{"formula": "KSr₂InBr₆", "sg": "#146", "xc": "GGA-PBEsol", "length of lattice vector a [Å]": 7.997, "unit cell dimension c [Å]": 20.31}